DFT results

Task: estimate the r²SCAN+rVV10 result for amorphous Ge19Sb17Se64 (remark: a learned potential made the glass).
Answer: electronic dielectric constant 7.36 and static dielectric constant 12.0

Task: estimate the r²SCAN+rVV10 result for amorphous In2O3-SnO2-Ga2O3-WO3 (29.3 mol% In2O3, 24.3 mol% WO3 and 13.6 mol% Ga2O3, balance SnO2) (remark: a learned potential made the glass).
Answer: mass density 6.61 g/cc